compound	space group	functional	result	experiment
ScNdGe	I4/mmm, No. 139	r2SCAN+rVV10	density 5.90 g/cm³; energy above competing phases -47 meV/atom; states at Fermi level 0.49 per eV per atom	-
Al2Fe3B2	Cmmm, No. 65	r2SCAN	density 5.77 g/cm³; energy above competing phases 29 meV/atom; cohesive energy 5.06 eV/atom; states at Fermi level 0.34 per eV per atom	-
Fe2SrP2	I4/mmm, No. 139	r2SCAN+rVV10	density 4.97 g/cm³; energy above competing phases -83 meV/atom; cohesive energy 4.58 eV/atom; states at Fermi level 0.14 per eV per atom	-
Cs2Sn2O3	Pnma	r2SCAN+rVV10	density 4.99 g/cm³; energy above competing phases -51 meV/atom; cohesive energy 4.06 eV/atom	density 4.84 g/cm³ (orthorhombic)
Y3Sb2Te	Immm, No. 71	r2SCAN+rVV10	density 6.01 g/cm³; energy above competing phases -7 meV/atom; cohesive energy 5.03 eV/atom; states at Fermi level 0.30 per eV per atom	-
bismite (Bi2O3)	-	r2SCAN	density 9.27 g/cm³; energy above competing phases -44 meV/atom; cohesive energy 3.90 eV/atom	density 9.371 g/cm³ (α (bismite), 298 K, X-ray density), cohesive energy 3.61 eV per atom (heats of formation)
Cu2SiSe3	P31	r2SCAN+D4	density 5.31 g/cm³; energy above competing phases 23 meV/atom	Cu2SiSe3 (β, monoclinic, Cc): density 5.237 g/cm³ (X-ray density)
Sn3PdBa	I4mm, No. 107	r2SCAN	density 7.29 g/cm³; energy above competing phases -55 meV/atom; cohesive energy 3.86 eV/atom; states at Fermi level 0.35 per eV per atom	-